Crystal; Space group; Case; Functional; Result
Cd6TeS5; P31m; -; Stillinger-Weber (force field); lowest q = 0 optical phonon frequency ν_opt (minus sign if imaginary) 84.53 cm^-1
trigonal NbW₃S₃Se₅; P3m1, trigonal; -; r2SCAN+D3(BJ); formation energy from the elements -0.82 eV per atom
AuPSe2; Pm; on the lattice of AuPS2; PBEsol+D3; "density of states within about 0.2 eV of the Fermi energy 0.289 states/eV per atom; ⟨vF⟩ 3.706 10⁵ m/s"
rhombohedral ordered SnS₀.₂Te₀.₈; R3m, rhombohedral; biaxial ε∥ = +2%, (11-20) plane; GGA-PBEsol; "lattice parameter a 4.430 Å; unit-cell edge length c 54.22 Å; mass per unit volume 6.241 g/cm^3; average nearest-neighbour interatomic distance 2.983 Å; shortest Sn–neighbor distance in the first coordination shell 2.766 Å; longest Sn–neighbour distance in the first coordination sphere 3.367 Å"
orthorhombic La₃FeAl₂O₉; Cmmm, orthorhombic; uniaxially strained by +1.6% along [010]; GGA-PBEsol; magnetization M 0.08 μB per atom
cubic Nb₃W₅; Im-3m, cubic; -; GGA-PBEsol; bulk modulus B0 270 GPa
tetragonal Mo₁₀B₄AsP; I422, tetragonal; uniaxially strained by -1% along [100]; GGA-PBEsol; "density of states within about 0.4 eV of the Fermi energy 0.655 states/eV per atom; strain energy Es 1.304 meV atom⁻¹; longitudinal stress in uniaxial tension (+) or compression (−) -3.369 GPa"
rhombohedral ScSbIn₂O₆; R3, rhombohedral; -; r²SCAN; atomic volume 13.1 Å³/atom